Calculated properties

Sc5Ga2N7 [C2/m] was studied in DFT (PBE), where its V/N equals 11.1 Å3/atom.